First-principles data

gas-phase reaction AlCl2(OPh) → AlCl2 + OPh; PBE0-D3(BJ); d_reactant(Al-O), leaving ligand 1.668 Å; overall Wiberg-Mayer bond order between the leaving ligand and the rest of the complex 0.76; relaxed force constant of the bond that breaks 422 N/m; atoms-in-molecules (AIM) charge on the leaving ligand in the reactant -0.84 e; electronic dissociation energy to unrelaxed fragments 415 kJ/mol
gas-phase reaction Al(OH)2 → Al(OH) + OH; PBE0-D3(BJ); d_reactant(Al-O), leaving ligand 1.698 Å; overall Wiberg-Mayer bond order between the leaving ligand and the rest of the complex 0.86; relaxed force constant of the bond that breaks 381 N/m; atoms-in-molecules (AIM) charge on the leaving ligand in the reactant -0.85 e; electronic dissociation energy to unrelaxed fragments 347 kJ/mol